Computed values

crystal & symmetry & system & functional & single-atom helium binding energy in the host [eV] & relaxation volume of one He interstitial [Å³] & net spin moment change of the simulation cell after inserting one helium atom [μB] \\
\hline
hexagonal TiP & P63/mmc, No. 194 & He_{i} & r²SCAN & -2.97 & 7.0 & 0.00 \\